Computed values

TiN(100) (bare) versus OH-terminated a-HfO2 at 6.7 per nm², initial uptake of tetrakis(dimethylamido)hafnium after the inhibitor pyridine (100 Pa; a full layer wherever it stays), at 10 Pa precursor by transition-state theory on rev-vdW-DF2//r2SCAN+rVV10 (no better than guessing on published processes) (remark: this method missed its lab check on sticking probabilities; first steps on ideal surfaces, not a film's selectivity; one patch of a glass that a learned potential made; this approach missed its lab check on selectivity; uptake on TiN(100) may be too low) → decades of uptake selectivity, TiN(100) over HfO2, at 150 °C -76.1, decades of uptake selectivity, TiN(100) over HfO2, at 250 °C -63.7, decades of uptake selectivity, TiN(100) over HfO2, at 350 °C -55.1